compound  space group  case  measured  functional  remark  average electron effective mass [m_e]
C4 Si1 Sn3  P4̄3m, no. 215  +1% biaxial strain in the (001) plane  -  MS2  doubtful: the k-points may have missed a band edge, or a crossing of bands  0.38
Cd2 Mg1 O6 Zn3  Cm, no. 8  +2.4% biaxial strain in the (100) plane  -  mBJ  -  0.34
Ga1 S2 Tl1  I4/mcm, no. 140  -  -  DFT-PBEsol  -  0.31
SiO2  C2/c  -2.25% biaxial strain in the (001) plane  SiO2 (amorphous): electron mass = 0.5 m_e (film, tunnelling effective mass, thermally grown thin oxide, Fowler-Nordheim tunnelling)  PBE+D3  -  0.52